With r2SCAN+rVV10, we obtain for the reaction As(CH3)3(g) → As(CH3)2* + CH3* (dissociative adsorption; As(CH3)2 goes to the As atom and CH3 to the Ga atom) at two bonded surface atoms (bare Ga and bare As) on clean (110)-oriented GaAs surface (1.35 nm² cell) a As-As distance at the transition state (a bond that the reaction forms) of 3.03 Å, a C-Ga distance at the transition state (a bond that the reaction forms) of 2.10 Å, a As-C distance at the transition state (a bond that the reaction breaks) of 2.75 Å and a lower bound on the transition state's imaginary frequency of 210 cm-1.